Calculations on Ta₂MnAl₃ (#194) with r2SCAN meta-GGA yield a plasma frequency of 2.23 eV, an rms band velocity at the Fermi level of 2.52 ×10⁵ m/s, a resistivity–mean free path product (ρλ) of 26.8 ×10⁻¹⁶ Ω m², a minimum plasma frequency of 2.04 eV, a maximum plasma energy ħω_p of 2.57 eV and a resistivity–mean free path product along the best axis of 20.9 ×10⁻¹⁶ Ω m².
With r2SCAN meta-GGA, we obtain for LaCuAu₄In₂ (#166) a Re εr at 633 nm wavelength of -8.9 and an imaginary part of the relative permittivity at 633 nm of 17.
With r2SCAN meta-GGA, we obtain for Sc2Au6In (C2/m) a ħω_p (intraband, unscreened) of 4.09 eV, a smallest principal value of unscreened ħω_p of 3.17 eV, an energy of the lowest-lying plasmon of 11.03 eV, a plasmonic FOM (−Re ε/Im ε) at 633 nm of 0.02, a solar absorptance αs (opaque) of 42 % and a visible transmittance T_vis at a film thickness of 10 nm of 24 %.
Calculations on V₅Mn₄Co (#123) with r2SCAN meta-GGA yield a zz component of the Co electric-field-gradient tensor in its principal axis system of 0.43 ×10²¹ V/m², an EFG asymmetry parameter η at the Co site of 0.00, an abs(CQ) for Co of 4.40 MHz and a highest zero-field quadrupole resonance frequency of the Co nuclei of 0.942 MHz.